Simulation summary

1. SrSnO3 [Imma]: evGW0@r2SCAN calculated band gap E_g 4.01 eV; vs experimental value: SrSnO3 (Pnma): optical gap = 3.88 eV (298 K, direct allowed, undoped sample, UV-visible absorption)
2. Cu4SnSb [P4mm]: SevenNet-l3i5 (machine-learned potential) elastic stiffness coefficient c44 14.53 GPa, isotropic Poisson ratio (VRH) 0.415, polycrystalline P-wave velocity 3.785 km/s, transverse wave speed c_T in a polycrystalline solid 1.445 km/s, θ_D from the mean sound velocity 192.1 K
3. Cs2InBiI6 [Fm-3m]: GW (G0W0 from r2SCAN) calculated minimum direct energy gap 1.153 eV
4. C2H6N10O2 [P-1], at 4 GPa: DFT-LDA calculated band gap E_g 3.00 eV
5. Be2HgZnTeSe3 [Cm]: PET-MAD-S 1.6 (machine-learned potential) volume 22.9 A^3/atom
6. RbKPb2Sb2 [P3m1]: HSE volume 39.8 A^3/atom
7. tetragonal pentaerythritol (C5H12O4): DFT-LDA calculated minimum direct energy gap 4.988 eV
8. CaAl2Bi2 [P63/mmc], on the lattice of CaIn2Bi2: r²SCAN elastic stiffness coefficient c44 18.19 GPa, isotropic Poisson ratio (VRH) 0.165, polycrystalline P-wave velocity 3.229 km/s, transverse wave speed c_T in a polycrystalline solid 2.046 km/s, θ_D from the mean sound velocity 205.9 K